Compound  Symmetry  Theory  Result
tetragonal YZnIn<sub>2</sub>  P4/mmm  DFT (r2SCAN)  bulk modulus B 67 GPa
monoclinic C<sub>2</sub>H<sub>6</sub>O<sub>6</sub>Zn  P2<sub>1</sub>/c  hybrid DFT (HSE06)  theoretical min. direct gap 6.57 eV; theoretical E<sub>g</sub> (with SOC) 6.53 eV
tetragonal BaSrRhO<sub>4</sub>  I4mm  DFT (r2SCAN)  C11 209 GPa; C12 126 GPa; C13 68.1 GPa; C33 216 GPa; C44 53.5 GPa; C66 65.6 GPa
TiRhPtZn  F-43m  DFT (r2SCAN)  volume 14 Å³ per atom
La2ScNiIr2Sn3  Amm2  DFT (r2SCAN)  ρλ along the worst axis 38.2 ×10⁻¹⁶ Ω m²
LiIn2NpCl6  C2/m  r2SCAN+rVV10  magnetization 0.17 T
monoclinic Ba<sub>2</sub>Ti<sub>6</sub>O<sub>11</sub>N<sub>2</sub>  Cm  DFT (r2SCAN)  C44 91.7 GPa; C55 54.1 GPa; C66 84.2 GPa; C15 0.2 GPa; C25 3.2 GPa; C35 9.9 GPa
orthorhombic silver copper selenide (AgCuSe)  Pnma  DFT (r2SCAN)  ΔE(VB1–VB2) 0.00 eV